First-principles data

r²SCAN+U run on Na2Ca6Mn8H3Si15BO45 (space group P1) finished: formation energy = -2.81 eV/atom
r²SCAN run on La4 O5 Te1 (space group No. 82) finished: formation energy = -3.41 eV/atom
r²SCAN+U run on O13 Si4 V2 (space group No. 5) finished: formation energy = -2.78 eV/atom
r²SCAN+rVV10 run on Bi2Sb2Te3 (space group R-3m) finished: formation energy = -0.10 eV/atom
r²SCAN run on B2 K1 O6 Ta1 (space group No. 36) finished: formation energy = -2.69 eV/atom
r²SCAN+rVV10 run on Al16 Ge2 Na3 (space group No. 65) finished: formation energy = -0.03 eV/atom
r²SCAN run on Ge1 Mn4 Pb1 (space group No. 129) finished: formation energy = 0.03 eV/atom
r²SCAN run on Al8 N1 Na7 O15 Sr1 (space group No. 1) finished: formation energy = -2.72 eV/atom
r²SCAN run on Ge1 Mn1 Pt1 (space group No. 189) finished: formation energy = -0.46 eV/atom
r²SCAN run on trirutile zinc tantalate finished: formation energy = -2.79 eV/atom
r²SCAN run on Bi2 Hf4 In1 N2 (space group No. 194) finished: formation energy = -0.95 eV/atom
r²SCAN+rVV10 run on As10 Cs3 Ga13 (space group No. 148) finished: formation energy = -0.42 eV/atom
r²SCAN+rVV10 run on Cs2ZnSnSe4 (space group C2/c) finished: formation energy = -1.05 eV/atom
r²SCAN+U+rVV10 run on MgV2F12 (space group P31c) finished: formation energy = -3.02 eV/atom
r²SCAN+rVV10 run on Ac1 S3 Sc1 (space group No. 62) finished: formation energy = -2.45 eV/atom
r²SCAN run on Zn14InGa3O20 (space group Pm) finished: formation energy = -1.73 eV/atom
r²SCAN+rVV10 run on B1 Mg3 Sb3 (space group No. 176) finished: formation energy = 0.01 eV/atom
r²SCAN run on Li1 Mg5 O30 Ti12 (space group No. 38) finished: formation energy = -3.19 eV/atom
r²SCAN+rVV10 run on CsCa4Hg2TlC16 (space group P-3m1) finished: formation energy = -0.16 eV/atom
r²SCAN run on Ni1 Te2 Zr1 (space group No. 156) finished: formation energy = -0.73 eV/atom
r²SCAN run on ordered Ba0.5Ca0.5Ir2 (space group No. 164) finished: formation energy = -0.30 eV/atom
HSE run on Al1 Sc2 Se4 Si1 (space group No. 164) finished: formation energy = -1.40 eV/atom
r²SCAN+rVV10 run on brucite Mg(OH)2 (space group P-3m1) finished: formation energy = -1.91 eV/atom [measured: formation enthalpy = -925 kJ/mol (trigonal)]
HSE run on K1 Nd1 Te2 (space group No. 166) finished: formation energy = -1.65 eV/atom